Calculated properties

Q: What does r2SCAN+rVV10 give for Mo2V2S7Se (space group Pm) (-2% uniaxial strain along [001])?
A: The net magnetic moment is 0.15 μB/atom.

Q: What does HSE06 hybrid DFT give for VTe (space group Cmcm) (on the lattice of VSe)?
A: The net magnetic moment is 0.00 μB/atom.

Task: estimate the DFT (PBE) result for HfNbTi2O8 (space group Pm) (+1.2% shear strain between [100] and [010]).
Answer: net magnetic moment 0.06 μB/atom

Task: estimate the RPBE+D3 result for CdCuO2 (space group P3m1) (+2.4% uniaxial strain along [0001]).
Answer: net magnetic moment 0.17 μB/atom

Q: What does optB86b-vdW give for NbV2MoO6 (space group R3) (remark: doubtful)?
A: The net magnetic moment is 0.20 μB/atom.

Task: estimate the DFT-LDA result for YMn2GeC (space group Cmcm) (magnetic ordering: ferromagnetic).
Answer: net magnetic moment 0.44 μB/atom

Task: estimate the DFT (PBE) result for TiF2 (space group Fm-3m).
Answer: net magnetic moment 0.67 μB/atom

Q: What does WC give for CuFeP (space group P-62m)?
A: The net magnetic moment is 0.62 μB/atom.

Task: estimate the PBE+U result for Ba5V5O14 (space group P-3m1).
Answer: net magnetic moment 0.21 μB/atom

Task: estimate the r2SCAN meta-GGA result for MnZnSb2O7 (space group C2) (ε_[010] = +1.6%, uniaxial).
Answer: net magnetic moment 0.45 μB/atom

Q: What does HSE06 hybrid DFT give for a sheet of V2Cl3Br3 (on the lattice of Ti2Cl3Br3)?
A: The net magnetic moment is 0.50 μB/atom.

Q: What does HSE03 give for Ag2CoSnO4 (space group C2/m) (spins alternating (110) planes)?
A: The net magnetic moment is 0.00 μB/atom.

Q: What does r2SCAN meta-GGA give for DyRuSi (space group Pnma) (at the lattice parameters of DyCoSi)?
A: The net magnetic moment is 1.73 μB/atom.

Task: estimate the DFT (PBE) result for ScBi2FeO6 (space group R3) (+1% isotropic strain within the (0001) plane).
Answer: net magnetic moment 0.50 μB/atom

Task: estimate the optB88-vdW result for YReFe2Si2 (space group Cmmm) (at the lattice parameters of YReRu2Si2).
Answer: net magnetic moment 0.58 μB/atom

Task: estimate the DFT (PBEsol) result for Sr2TiRuO6 (space group I4/m) (+1.6% (001) biaxial strain, out-of-plane dimension fixed) (remark: doubtful: the run may have ended in a false, metastable or unconverged electronic or spin state).
Answer: net magnetic moment 0.00 μB/atom

Task: estimate the revPBE result for Ti5Cr2N7 (space group C2/m) (C2/m chemical order, 48% hetero-pairs).
Answer: net magnetic moment 0.19 μB/atom

Q: What does RPBE give for MoCu2Al (space group F-43m) (at the lattice parameters of NiCu2Al) (remark: doubtful)?
A: The net magnetic moment is 0.27 μB/atom.

Task: estimate the optB86b-vdW result for RuCoH3 (space group Cmcm).
Answer: net magnetic moment 0.42 μB/atom

Q: What does PBE+D3(BJ) give for V2Se3Te (space group Pmn21)?
A: The net magnetic moment is 0.28 μB/atom.

Task: estimate the DFT (PBE) result for Fe2Co3Ni3 (space group Pmmm) (ε_[100] = -2.4%, uniaxial).
Answer: net magnetic moment 1.50 μB/atom

Q: What does RPBE give for Fe2Co4PbSi (space group R-3m) (+1% biaxial strain in the (0001) plane, other dimensions held)?
A: The net magnetic moment is 1.25 μB/atom.

Task: estimate the r2SCAN meta-GGA result for Cs4MgNi3F12 (space group R-3m).
Answer: net magnetic moment 0.30 μB/atom

Task: estimate the DFT (PBEsol) result for CaMn2Sb2 (space group P-3m1) (-0.8% isotropic strain within the (0001) plane).
Answer: net magnetic moment 0.00 μB/atom